Computed values

GW (G0W0@r2SCAN) predicts that MgCd4Se5 in R3m has a theoretical smallest direct gap of 1.841 eV.